Calculations on monoclinic Sn2Zn2AsP3 (C2, No. 5) with GW (G₀W₀@r²SCAN) yield a computed band gap of 1.40 eV.
With HSE06 hybrid DFT, we obtain for rhombohedral BiPrRa2O6 (R-3, No. 148) (remark: 4f levels left out) a computed band gap of 3.61 eV.
With HSE06 hybrid DFT, we obtain for alpha-VAg3O4 a computed band gap of 2.05 eV.
Calculations on monoclinic C6H10N2Na2O10S2Zn (P21/c, No. 14) with HSE06 hybrid DFT yield a computed band gap of 6.16 eV.